compound; case; theory; remark; result
H–Si(110) (one Si–H bond per top-layer atom); "O atom (in HO4Ru; bonded to Ru, and to 2 Si of the surface) of reacted RuO4 (split into HO3Ru (with H from the slab, on Si) and O (on Si)), coverage 0.80 per nm²"; HSE06 ΔSCF on r2SCAN+rVV10 geometries; "not checked against measurements; other products may be lower"; O 1s binding energy shift relative to O bonded to Ru in gas-phase RuO4 -3.64 eV
Ga-Zn-O in the amorphous phase (Ga:Zn at. ratio 2:1); O atom (neighbours Ga at 1.87 Å (which has 4 O), Ga at 1.89 Å (4 O), Ga at 2.15 Å (5 O)), defect-free, quenched sample 5; LAK ΔSCF on r2SCAN geometries; "not checked against measurements; a learned potential made the glass"; O 1s XPS binding energy shift vs. the mean over O atoms in the defect-free film -0.11 eV